[LAK on r2SCAN geometries] amorphous form of InGaZnO4, O atom (bonded to 1 In, 1 Ga and 2 Zn; 2.42 Å from the defect) at an O vacancy holding one H (charge -1; as H on metal; the missing O was bonded to 2 In and 1 Zn; nearest metals In at 2.0 Å, In at 2.1 Å, Zn at 2.4 Å, Ga at 2.8 Å and Ga at 2.9 Å) (remark: such values missed their lab check; a learned potential made the glass; metals trap two of the electrons, and in HSE06 such forms are almost never as stable as charge +1): oxygen-17 quadrupolar coupling C_Q = 2.64 MHz